formula, space group, case, method, result, experimental value
ordered SnS0.5Te0.5, -, "freestanding sheet, +4% biaxial strain in its plane", LAK, ΔE vs. the undeformed cell 25.83 meV/atom; average in-plane stress (tensile positive) 1.836 N/m, -
Bi2FeScO6, P4/mmm, -, DFT (PBEsol), net spin moment 0.25 Bohr magnetons per atom, -
CuAu-type In0.5Ga0.5As, -, +1.5% uniaxial strain along [110], PBE+D3(BJ), mean atomic volume 26.1 Å^3/atom, -
low quartz (silica), -, "+2% uniaxial strain along [11-20], other dimensions held", HSE06@PBE, theoretical VBM–CBM gap 7.61 eV, "unstrained SiO2 (hexagonal, P3121): band gap = 8.9 eV (direct)"